DFT results

Q: What does rev-vdW-DF2 give for Ru(CH3CH(CH2)CH3)Cl3 adsorbed on Al-terminated RuAl(100)?
A: The shortest bond from adsorbate Ru to surface Al is 2.51 Å, the shortest bond from adsorbate C to surface Al is 2.52 Å, the shortest bond from adsorbate Cl to surface Al is 2.27 Å, the longest Ru-C bond length within the adsorbate is 2.49 Å, the longest C-C bond length within the adsorbate is 1.53 Å and the Ru-H bond length within the adsorbate is 1.96 Å.